Computed values

Q: What does hybrid DFT (HSE06) give for silver chloride (AgCl) (P63/mmc, #194)?
A: The lowest zone-center optical phonon frequency (negative if imaginary) is -69.82 cm⁻¹.

Q: What does DFT (r2SCAN) give for MgCdZn2O4 (P3m1)?
A: The lowest zone-center optical phonon frequency (negative if imaginary) is 47.44 cm⁻¹, the mean phonon thermal conductivity κph at a temperature of 300 K is 14.00 W/m·K, the in-plane (⊥ c) lattice thermal conductivity at 300 K is 18.06 W/m·K, the lattice thermal conductivity parallel to c (300 K) is 5.869 W/m·K and the mean phonon thermal conductivity κph at 300 K, excluding phonon-isotope scattering is 14.86 W/m·K.

Task: estimate the rVV10 result for Sn6TeSe3 (Amm2).
Answer: lowest zone-center optical phonon frequency (negative if imaginary) -45.05 cm⁻¹

Task: estimate the hybrid DFT (HSE06) result for HfPt2Cu (I4/mmm).
Answer: lowest zone-center optical phonon frequency (negative if imaginary) 117.4 cm⁻¹